First-principles data

## single Sn interstitial in H-free a-SiOC containing 9% C, Fermi level at mid-gap
r2SCAN meta-GGA results
remark: not checked against measurements; the glass is a bond-switching model; no lower charge was tried
lowest-energy charge state: 0.00 e

## reaction of the OH⁻ anion with Si(OH)F2–OSiH3 (model compound for SiO2) that cleaves the Si–O linkage in water, 4 further explicit waters, etchant at 1 mol/L, associative path
LC-ωPBE-D3(BJ)/SMD//B3LYP-D4 results
remark: this method missed its lab check; in ωB97M-V/SMD it lies below a neighboring minimum, so is no barrier from that side
G(TS2, 2 H transfers) − G(separated reactants) at 25 °C: 8.5 kJ/mol

## pristine Ru(0001), intact adsorbed SiBr4, coverage 0.99 per nm²
r2SCAN on r2SCAN+rVV10 geometries results
remark: at best metastable, as a reacted form is lower
work function after adsorption: 4.13 eV

## monoclinic Ga2O3, substitutional Li on the Ga site adjacent to substitutional Sn on the Ga site, charge +1, spin 1, on the Ga site with 4 O at a mean 1.84 Å and the Ga site with 6 O at a mean 2.00 Å, about Cs symmetry, nucleus: Ga with 4 O at 1.82 to 1.86 Å, 3.31 Å from the atom with the most spin, mean of 2 alike
r2SCAN on HSE06 geometries results
remark: the sign means little, as η is near 1
⁶⁹Ga quadrupole coupling constant: 17.2 MHz

## hydrogen-terminated Ge(110) surface, neutral S atom on Ge's site, 1.36 nm² cell
r2SCAN+rVV10 results
remark: includes a rearrangement of the surface
⟨d(S–host)⟩ for the bonds of S in the top atomic layer: 2.42 Å
d_mean of the S–host bonds, S in the 2nd atomic layer: 2.41 Å
average sulfur–host bond length (sulfur in the third atomic layer): 2.38 Å

## a 4-atom Pd cluster on bare wurtzite ZnO(10-10), unreacted with the surface
rev-vdW-DF2 results
remark: the same calculation in r2SCAN+rVV10 missed its lab check; the flat form isn't level
total energy difference, heaped or upright configuration minus flat-lying configuration: -0.13 eV

## SiHCl3 adsorbed on fluorinated bixbyite In2O3(111), with 3.4 bridging F per nm², coverage 0.56 per nm², intact
r2SCAN+rVV10 results
remark: at best metastable, as a reacted form is lower in r2SCAN+rVV10
surface distortion energy: 0.93 eV
adsorbate strain energy (distortion/interaction analysis): 2.43 eV
E_int between the deformed adsorbate and surface: -4.41 eV
E_ads,nl (nonlocal dispersion part of the adsorption energy): -0.45 eV
adsorption-induced change in zero-point energy: 0.03 eV
highest harmonic wavenumber of the adsorbate: 1539 1/cm

## HF-promoted Si–N hydrolysis of the silicon nitride model cluster Si(NHSiH3)3-NH2 in water, 3 further explicit waters, etchant at 1 mol/L, associative path
PBE0-D3(BJ)/SMD//B3LYP-D4 results
remark: this method missed its lab check; another of the molecules may react from a side branch more easily; ωB97M-V's Si-N barriers are far below those from measured etch rates
activation free energy at 25 °C (largest rise from the reactants or any earlier minimum): 51.0 kJ/mol
lg(k/s⁻¹) per bond from Eyring theory at 25 °C and c(etchant) = 1 mol/L: 3.9

## InGaZnO4 quenched into the amorphous state at 270 K ps⁻¹, O atom (bonded to 2 In, 1 Ga and 1 Zn; to 1 In, 1 Ga and 1 Zn without the defect; 3.67 Å from the defect) at an O vacancy with one H 3.5 Å away (charge -1; as H on metal; the missing O was bonded to 1 In and 3 Zn; the metals nearest to the vacant site are In at 1.6 Å, In at 1.8 Å, Zn at 2.0 Å, Zn at 3.6 Å and In at 3.9 Å)
LAK on r2SCAN geometries results
remark: such values missed their lab check; a learned potential made the glass; metals trap two of the electrons, and in HSE06 such forms are almost never as stable as charge +1; includes a lasting rearrangement of the glass
oxygen-17 quadrupolar coupling C_Q: 3.78 MHz

## O3/β-Si3N4(0001) with 6.0 Cl nm⁻² and 6.0 NH nm⁻², coverage 0.67 per nm², intact
r2SCAN+rVV10 results
remark: not checked against measurements; at best metastable, as a reacted form is lower in r2SCAN+rVV10
binding energy to the surface (negative if bound): -0.22 eV

## the reaction 2 NiCp(NO)(g) + 5 [Al(CH3)2Cl]2(g) + 25/2 H2(g) → Ni2Al3(s) + 2 AlCp(g) + 5 Al(CH3)Cl2(g) + 15 CH4(g) + 2 NH3(g) + 2 H2O(g)
CCSD(T) with measured sublimation enthalpies and rev-vdW-DF2's formation energy of the solid results
ΔH_rxn(298 K): -9.21 eV

## O-vacancy–H complex near the SiO2/Si0.75Ge0.25(001) interface (Si0.75Ge0.25 strained to Si), 1.8 Å into the amorphous SiO2 from interface 1
HSE06 hybrid DFT results
remark: one site in one model; shallow levels aren't counted; its depth differs with its charge
thermodynamically stable charge state for EF at the Si0.75Ge0.25 valence band maximum: 1 e
favored charge state under n-type-limit conditions, EF = EC of Si0.75Ge0.25: -1 e

## aqueous-phase F⁻ attack that cleaves the Si–N bond of the SiN_x model cluster SiF3-N(SiH3)2, 4 further explicit waters, etchant at 1 mol/L, associative path
ωB97M-V/SMD//B3LYP-D4 results
remark: this method missed its lab check; ωB97M-V's Si-N barriers are far below those from measured etch rates
activation free energy at 25 °C (largest rise from the reactants or any earlier minimum): 54.9 kJ/mol
lg(k/s⁻¹) per bond from Eyring theory at 25 °C and c(etchant) = 1 mol/L: 3.2

## Al7 B1 N8 [Cm, #8], substitutional Ir on the B site, an ordered alloy
r2SCAN meta-GGA results
remark: this charge state isn't settled
Bader charge of the Ir atom in charge state -1: 0.54 e
Bader charge of the Ir atom in charge state -2: 0.02 e

## lone Cl ad-atom on Au(100)
transition-state theory on RPBE with r2SCAN+rVV10's prefactor results
remark: the same calculation in r2SCAN+rVV10 missed its lab check on barriers; only a scale, as the barrier is under 3 kT
hopping rate per path in the easiest direction at 400 °C: 2.1e+11 s⁻¹

## Ge(100)-(2×1), with one OH and one H on each dimer, and every OH on the same side of the row, etch step (*Ge)2(*GeH)Ge(OH) + HCl(g) → (*Ge)2GeCl(OH) + *GeH2 (HCl breaking the Ge-Ge dimer bond), at the Ge that starts bonded to O at 1.80, Ge at 2.44, Ge at 2.45 and Ge at 2.51 Å, whose 2.51 Å bond breaks, 1.28 nm² cell
HSE06-D3(BJ)//r2SCAN+rVV10 results
remark: its k-points omit Γ, so the gap may be too wide
calculated E_gap (thin slab, incl. surface states, before reaction): 1.77 eV
energy of the highest occupied state of the initial slab, referenced to vacuum: -5.32 eV
vacuum-referenced lowest unoccupied eigenvalue of the slab prior to the step: -3.55 eV
calculated thin-slab energy gap at the reaction saddle point, taking surface states into account: 1.72 eV
calculated electronic gap of the thin slab model with surface-bound products, counting surface states: 1.85 eV